First-principles data

pristine GaN(10-10), ordered monolayer of the amine C10H6F17N (R-NH2 → RNH2*, R = 1H,1H,2H,2H-perfluorodecyl), 3.04 × 10¹⁴ molecules/cm², 1 per cell by BEEF-vdW on rev-vdW-DF2 geometries (remark: not checked against measurements; protons moved, so the layer isn't quite the equation's product) -> per-molecule reaction energy ΔE_r (from the uncoated surface and gaseous reactant, ΔE_r < 0 favorable) -2.65 eV
hexagonal wurtzite Al0.67Sc0.33N(0001) slab between the N-terminated (111) surfaces of two TiN electrodes shorted together, film thickness 8 cation planes, less abundant cation ordered in zigzag chains, rock-salt-structured TiN strained in-plane to match the film, atomically sharp interfaces, single-domain state by self-consistent HSE06 on r2SCAN+rVV10 geometries (remark: the same calculation in HSE06 missed its lab check; the electrode is strained by up to 5.6%; a hybrid is unreliable in the metal) -> E_C − E_F at the interface that the polarisation points away from 3.12 eV, φ_Bn at the interface where P points from the film into the electrode 3.06 eV, Φ_p (P pointing away from the interface) 1.07 eV, φ_Bp at the interface where P points from the film into the electrode 1.13 eV
gas-phase formation of GaH2(CH3) and AlH2(CH3) from GaH(CH3)2 and AlH3 via ligand exchange by ωB97X-D3(BJ) -> S(products) − S(reactants) at 298 K and 1 bar 20.7 J/(mol K), ΔZPE_rxn 0.6 kJ/mol
rutile titanium(IV) oxide (space group No. 136), mercury incorporated on the titanium sublattice (Hg_Ti), M_tot = 0 μ_B at q = 0, M_tot = 1 μ_B at q = -1, metastable state at q = -1 by DD-r2SCAN (remark: one charge is never the lowest (negative U); depends on the cell's size; such values missed their lab check) -> ΔE_rel at q = 0, initial geometry q = -1 0.84 eV, dimensionless Huang–Rhys coupling constant S for the defect relaxing in charge state 0 from its charge -1 geometry 15, 1D effective phonon energy ħΩ, charge 0, 0/-1 CCD 48 meV, 1D effective phonon energy ħΩ, charge -1, 0/-1 CCD 40 meV
cubic Mg3CdTe4 (space group No. 215), germanium incorporated on the magnesium sublattice (Ge_Mg), chemically ordered alloy by r2SCAN+rVV10 with HSE06 band edges (remark: spin-orbit coupling matters here, and is left out; the host's gap may be too narrow) -> (+/2+) charge transition level above the VBM 0.68 eV, (+/2+) charge transition level below the CBM 2.07 eV, (0/+) charge transition level above the VBM 1.14 eV, donor ionization energy (0/+) 1.62 eV
the reaction CH2CHNH2* → CHCHNH2* + H* on Al-terminated Ni2Al3(10-11) by RPBE//rev-vdW-DF2 (remark: not checked against measurements) -> surface reaction energy ΔE, each adsorbate in its own cell 0.31 eV
hexagonal Al3Ir (space group No. 194), defect formed when C substituted on the Al site rearranges, initially on the 4f Al site by RPBE + defect scattering theory (remark: not checked against measurements; the lattice has imaginary phonons in one or more functionals; may not be converged with the cell's size; a host atom left its site as it relaxed; may depend on the cell's size; another form has nearly the same energy) -> orientationally averaged specific residual resistivity (dilute limit) 99.9 μΩ cm per at.%
H_i in a-In-Ga-Zn-O (In:Ga:Zn = 1:4:1), number of atoms: 174, sample index: 6, Fermi level: CBM, reference: ½H2 by r²SCAN (remark: a learned potential made the glass; the activation energy is too high, to judge by measurements) -> combined formation (lowest) and long-range migration energy, E_f + E_b, in the +1 charge state 0.39 eV